Simulation summary

Q: What does DFT (LDA) give for SiC (P2<sub>1</sub>, No. 4) (remark: doubtful: so small a gap may close between the k-points)?
A: The calculated band gap E<sub>g</sub> is 0.02 eV.
Experimentally, SiC (α, P63mc) has a band gap of 3.02 eV (indirect).

Task: estimate the DFT-PBEsol result for ordered InTe<sub>0.5</sub>S<sub>0.5</sub> (Fmmm, No. 69) (uniaxial [001] strain of +1.6%).
Answer: calculated band gap E<sub>g</sub> 0.00 eV

Q: What does DFT-PBEsol give for NbMoPt<sub>6</sub> (P-6m2, No. 187) (uniaxial [0001] strain of +2%)?
A: The calculated band gap E<sub>g</sub> is 0.00 eV.

Task: estimate the DFT-PBEsol result for Na<sub>3</sub>CuI<sub>4</sub> (R-3m, No. 166) (under 0.5 GPa).
Answer: calculated band gap E<sub>g</sub> 1.72 eV

Q: What does vdW-DF-cx give for CuCo<sub>3</sub>PtNi<sub>3</sub> (P-4m2, No. 115)?
A: The calculated band gap E<sub>g</sub> is 0.00 eV.

Task: estimate the DFT-PBE result for Au3In2 (P-3m1) (+2% biaxial strain in the (0001) plane, other dimensions held).
Answer: calculated band gap E<sub>g</sub> 0.00 eV

Q: What does revPBE give for Ba<sub>2</sub>CoS<sub>2</sub>Br<sub>2</sub> (I4/mmm, No. 139) (spin-paired calculation)?
A: The calculated band gap E<sub>g</sub> is 0.00 eV.

Task: estimate the DFT-PBEsol result for HfZr2TaMo2 (Imm2) (+3% biaxial strain in the (001) plane, other dimensions held).
Answer: calculated band gap E<sub>g</sub> 0.00 eV

Q: What does HSE06@PBE give for SiGe5N8 (Pm) (-1.5% uniaxial strain along [010])?
A: The calculated band gap E<sub>g</sub> is 4.06 eV.

Task: estimate the DFT-r2SCAN result for TiMo4Cr3N8 (P3m1) (-3% biaxial strain in the (0001) plane).
Answer: calculated band gap E<sub>g</sub> 0.00 eV

Q: What does PBE+D3(BJ) give for MgPbS<sub>2</sub> (Pmmn, No. 59) (uniaxial [100] strain of -1%)?
A: The calculated band gap E<sub>g</sub> is 1.06 eV.

Task: estimate the DFT-HSE06 result for rock-salt LiCl (Fm-3m, No. 225).
Answer: calculated band gap E<sub>g</sub> 7.59 eV
In experiments on LiCl (Fm-3m), the band gap is 9.5 eV (NaCl structure, approximate value).

Q: What does HSE06@PBE give for Zr<sub>3</sub>Ge<sub>3</sub>N<sub>8</sub> (R3, No. 146) (+2% biaxial strain parallel to (0001))?
A: The calculated band gap E<sub>g</sub> is 3.07 eV.

Task: estimate the r2SCAN+rVV10 result for anti-CdI2-type Ti2O (P-3m1) (+1.5% biaxial strain in the (0001) plane).
Answer: calculated band gap E<sub>g</sub> 0.00 eV

Q: What does GW (G0W0 from PBE) give for GeZrO<sub>4</sub> (P-4m2, No. 115) (in the unit cell of HfZrO<sub>4</sub>)?
A: The calculated band gap E<sub>g</sub> is 0.69 eV.

Task: estimate the DFT-PBEsol result for NiCu<sub>5</sub> (C2/m, No. 12) (ε<sub>biax</sub> = +2% in the (001) plane, all other strains zero).
Answer: calculated band gap E<sub>g</sub> 0.00 eV